Simulation summary

Task: estimate the PBE-D4 result for Zn-ZIF (2-F, 4-F, 5-F).
Answer: stiffness under even strain 5.95 GPa, static permittivity 1.97 and density 1.27 g/cm³

Task: estimate the r2SCAN-D4 result for SiO2 zeolite TON with 11 bridging CF2 groups.
Answer: stiffness under even strain 47.8 GPa and binding of H2O 43.3 kJ/mol

Task: estimate the DFT code (rVV10) result for AlIn[Ir(CN)6]2.
Answer: stiffness under even strain 34.2 GPa, binding of H2O 39.7 kJ/mol and density 2.46 g/cm³